With PBE0-D3(BJ)//ωB97X-D3(BJ), we obtain for Sn(OH)2Cl2 + H2O → Sn(OH)3Cl + HCl (gas-phase protonolysis) (remark: the same calculation in ωB97M-V missed its lab check on activation energies; the saddle lies below the separated products) an activation enthalpy at 298 K (from separated reactants, singlet path) of 31.4 kJ/mol.
Calculations on the aqueous conversion of [BaF(OH)(H2O)4] (roughly pentagonal pyramidal, singlet) to [BaF(OH)(H2O)3] (trigonal bipyramidal, singlet) (water in the balanced reaction taken as liquid) with PBE0-D3(BJ)/SMD//B3LYP-D4 with no outer waters (remark: not checked against measurements) yield a standard Gibbs energy change at 25 °C of 5.9 kJ/mol.
Calculations on C on O's site with added H near the interface of amorphous SiO2 on β-Ga2O3(-201) (site 3.2 Å deep in the β-Ga2O3 layer from interface 1) with r²SCAN (remark: one site in one model; includes a wider rearrangement of the stack; an unsure charge correction; not checked against measurements) yield a binding energy (positive if bound) relative to a free H atom (charge +4 before and after) of 0.89 eV.
With optB86b-vdW, we obtain for monolayer HfSe2 on a polar monolayer of α-In2Se3-type In2Te3 (2×2 on √3×√3 cells, rotated by 30°, the polar layer strained to fit, the polar layer's dipole towards HfSe2, which lies on its fourfold side) (remark: not checked against measurements; rough, as the gap is nearly or fully closed) a valence band offset (HfSe2's edge minus the polar layer's) of -0.482 eV, a valence band edge of HfSe2 relative to the vacuum below the polar layer of -6.028 eV, a conduction band offset (HfSe2's edge minus the polar layer's) of -0.666 eV and a conduction band edge of HfSe2 relative to the vacuum below the polar layer of -5.549 eV.